Simulation summary

At the optB86b-vdW on r2SCAN geometries level, Sb diffusing interstitially in Ti₂AlN (space group #194) (remark: not checked against measurements) shows a migration barrier (within the (001) plane) of 1.38 eV, a upper bound on the migration barrier (in all three dimensions) of 9.06 eV, a solution energy at the highest saddle (against bulk Sb) of 3.51 eV, an energy of the true interstitial above the lowest form, where it takes a host atom's site of 1.32 eV and a migration barrier as a true interstitial, never resting on a host atom's site of 11.03 eV.
According to PBEsol on r2SCAN geometries, Mg diffusing interstitially in Ta₂N (space group #162) (remark: not checked against measurements) has a migration barrier (within the (001) plane) of 1.09 eV, a migration barrier (in all three dimensions) of 1.36 eV and a solution energy at the highest saddle (against bulk Mg) of 9.16 eV.
According to optB86b-vdW on r2SCAN geometries, Pd diffusing interstitially in W₂C (space group #162) (remark: not checked against measurements) has a migration barrier (within the (001) plane) of 1.69 eV, a migration barrier (in all three dimensions) of 3.18 eV and a solution energy at the highest saddle (against bulk Pd) of 5.68 eV.
At the PBEsol on r2SCAN geometries level, Na migration by the vacancy mechanism in Mo2C (space group Pbcn) (on Mo's site, paired with a vacancy of Mo, axes a < c < b) (remark: not checked against measurements; activation energies built on it missed their lab check) shows a migration barrier (along [20-1]) of 3.58 eV, a upper bound on the migration barrier (in all three dimensions) of 3.59 eV and a top of the highest hop in which the guest moves (above the lowest guest-vacancy pair) of 3.45 eV.